When Mg₂Ge₂PBi₃ (C2) ([001]–[010] shear strain: +2.25%) is calculated with r²SCAN+rVV10, the ΔE vs. the undeformed cell is 0.770 meV/atom and the shearing stress (τ) is 0.394 GPa. We ran AM05 on cubic calcium hexafluorozirconate (Fm3̄m) ((001)-plane biaxial strain: +2.4%, cell clamped out of plane) and found that its ΔE vs. the undeformed cell is 11.00 meV/atom and its average of the two in-plane principal stresses (tension taken as positive) is 3.527 GPa. When rutile SnO2 (P42/mnm) (+0.8% uniaxial strain along [110]) is calculated with PBEsol, the ΔE vs. the undeformed cell is 0.787 meV/atom and the σ (uniaxial, tension positive) is 2.574 GPa. When ZnBeTe₂ (P3m1) (ε_biax = -2.25% in the (0001) plane) is calculated with r²SCAN, the ΔE vs. the undeformed cell is 10.77 meV/atom and the average of the two in-plane principal stresses (tension taken as positive) is -3.031 GPa. When Ga3AlP2As2 (Fmm2) (+1.8% shear strain between [010] and [001]) is calculated with PBEsol, the ΔE vs. the undeformed cell is 1.272 meV/atom and the shearing stress (τ) is 1.058 GPa. When In₂ScYN₄ (Pmm2) (-3% [001] uniaxial strain, lateral dimensions fixed) is calculated with r²SCAN, the ΔE vs. the undeformed cell is 13.74 meV/atom and the σ (uniaxial, tension positive) is -11.36 GPa. When gallium antimonide-I ([110]–[001] shear strain: +6.75%) is calculated with r²SCAN0, the ΔE vs. the undeformed cell is 19.90 meV/atom and the shearing stress (τ) is 3.469 GPa. When ZnRb₂GeSe₄ (I4̄2m) (ε_biax = -2% in the (100) plane) is calculated with BEEF-vdW, the ΔE vs. the undeformed cell is 4.310 meV/atom and the average of the two in-plane principal stresses (tension taken as positive) is -1.130 GPa. We ran rigid-ion Morse (force field) on Ruddlesden-Popper Sr2TiO4 (I4/mmm) (+3.6% shear strain between [110] and [001]) and found that its ΔE vs. the undeformed cell is 2.731 meV/atom and its shearing stress (τ) is 1.768 GPa. We ran PBEsol on lithium orthotantalate (C2/m) (ε_biax = +2% in the (001) plane) and found that its ΔE vs. the undeformed cell is 4.714 meV/atom and its average of the two in-plane principal stresses (tension taken as positive) is 3.894 GPa. When CdZn2STe2 (I-4m2) (+1.5% uniaxial strain along [001]) is calculated with vdW-DF-C09, the ΔE vs. the undeformed cell is 0.619 meV/atom and the σ (uniaxial, tension positive) is 0.538 GPa. We ran PBEsol on Ba₃Sb₂O₈ (R3̄m) ((0001)-plane biaxial strain: +2.4%, cell clamped out of plane) and found that its ΔE vs. the undeformed cell is 7.971 meV/atom and its average of the two in-plane principal stresses (tension taken as positive) is 2.923 GPa. When In₄BAs₂PSb₂ (Cm) (ε_biax = -2.4% in the (001) plane) is calculated with LDA, the ΔE vs. the undeformed cell is 10.52 meV/atom and the average of the two in-plane principal stresses (tension taken as positive) is -2.779 GPa. When InGa4As2Sb3 (Imm2) (+2% biaxial strain in the (001) plane, other dimensions held) is calculated with MACE-MPA-0+D3(BJ) (machine-learned potential), the ΔE vs. the undeformed cell is 7.534 meV/atom and the average of the two in-plane principal stresses (tension taken as positive) is 2.107 GPa. We ran GFN1-xTB (tight binding) on SnSi₂Ge₃ (I4̄m2) (+1% strain applied along the [001] axis) and found that its ΔE vs. the undeformed cell is 0.476 meV/atom and its σ (uniaxial, tension positive) is 0.622 GPa. When Li₂K₂SeTe (P4mm) (-1.2% strain applied along the [110] axis) is calculated with mBEEF, the ΔE vs. the undeformed cell is 0.827 meV/atom and the σ (uniaxial, tension positive) is -0.702 GPa. When TaCo2Al (Fm-3m) (-0.75% uniaxial strain along [110]) is calculated with SevenNet-0 (machine-learned potential), the ΔE vs. the undeformed cell is -0.307 meV/atom and the σ (uniaxial, tension positive) is 0.435 GPa. We ran r²SCAN on powellite (calcium molybdate) (ε_biax = +1% in the (001) plane) and found that its ΔE vs. the undeformed cell is 1.388 meV/atom and its average of the two in-plane principal stresses (tension taken as positive) is 1.671 GPa. When MgCdS2 (R3m) (-0.5% uniaxial strain along [0001]) is calculated with r²SCAN, the ΔE vs. the undeformed cell is 0.156 meV/atom and the σ (uniaxial, tension positive) is -0.369 GPa. When ditantalum silicide (I4/mcm) (ε_biax = -1.5% in the (001) plane) is calculated with PBEsol (remark: doubtful), the ΔE vs. the undeformed cell is 8.028 meV/atom. We ran LDA on SnGe₃SeTe₃ (Pm) (ε_biax = -1.5% in the (001) plane) and found that its ΔE vs. the undeformed cell is 2.483 meV/atom and its average of the two in-plane principal stresses (tension taken as positive) is -0.999 GPa. When ZrSe3 (P21/m) (+2% uniaxial strain along [010]) is calculated with rVV10, the ΔE vs. the undeformed cell is 3.224 meV/atom and the σ (uniaxial, tension positive) is 2.055 GPa. When MoVTi₂N₂ (Imm2) (-3% [001] uniaxial strain, lateral dimensions fixed) is calculated with MACE-MPA-0 (machine-learned potential), the ΔE vs. the undeformed cell is 7.284 meV/atom and the σ (uniaxial, tension positive) is -6.606 GPa. We ran GAM on GeSi₅N₈ (F4̄3m) (+1.6% strain applied along the [111] axis) and found that its ΔE vs. the undeformed cell is 4.150 meV/atom and its σ (uniaxial, tension positive) is 10.29 GPa. We ran PBEsol on ZrCs₂Br₅I (I4mm) (ε_biax = -0.8% in the (100) plane) and found that its ΔE vs. the undeformed cell is 0.321 meV/atom and its average of the two in-plane principal stresses (tension taken as positive) is -0.178 GPa. We ran AM05 on scheelite-type hafnium germanate (ε_biax = +1.2% in the (001) plane) and found that its ΔE vs. the undeformed cell is 4.402 meV/atom and its average of the two in-plane principal stresses (tension taken as positive) is 5.670 GPa. We ran GFN1-xTB (tight binding) on SnGe3Si6 (I-4m2) (-1% uniaxial strain along [110]) and found that its ΔE vs. the undeformed cell is 0.547 meV/atom and its σ (uniaxial, tension positive) is -0.737 GPa. We ran r²SCAN on tantalum tetratelluride (P4/mcc) ([110]–[001] shear strain: +2.25%) and found that its ΔE vs. the undeformed cell is 0.689 meV/atom and its shearing stress (τ) is 0.320 GPa. When RuAsTe (P2₁/c) ([100]–[010] shear strain: +1.8%) is calculated with PBEsol, the ΔE vs. the undeformed cell is 2.067 meV/atom and the shearing stress (τ) is 1.890 GPa. When In2Al5As6Sb (R3m) (-2.25% biaxial strain in the (0001) plane) is calculated with r²SCAN+D3(BJ), the ΔE vs. the undeformed cell is 11.57 meV/atom and the average of the two in-plane principal stresses (tension taken as positive) is -3.241 GPa. We ran r²SCAN on tellurium dioxide (Fdd2) (+1% strain applied along the [010] axis) and found that its ΔE vs. the undeformed cell is 0.523 meV/atom and its σ (uniaxial, tension positive) is 1.153 GPa. When VTlK₂Se₄ (I4̄2m) (+2% strain applied along the [001] axis) is calculated with PET-OMat-S+D3(BJ) (machine-learned potential), the ΔE vs. the undeformed cell is 1.756 meV/atom and the σ (uniaxial, tension positive) is 0.953 GPa.